Simulation summary

formula	symmetry	method	remark	energy relative to the F-43m phase [meV atom⁻¹]
hexagonal HfPtGe	No. 189	PET-MAD-S 1.6 (machine-learned potential)	-	150.0
tetragonal CuGaAl	No. 107	MACE-MPA-0 (machine-learned potential)	-	93.70
hexagonal HfAuAl	No. 187	SCAN	doubtful: it includes the strain energy of another functional's geometry	61.39
hexagonal ZrPtGe	No. 187	LDA+SOC	doubtful: it includes the strain energy of another functional's geometry	45.35
CuInSn	R-3m	WC	doubtful: it includes the strain energy of another functional's geometry	0.23